DFT results

La2OS2 (P21/c) was studied in GGA-PBEsol, where its enthalpy of formation equals -2.7 eV per atom.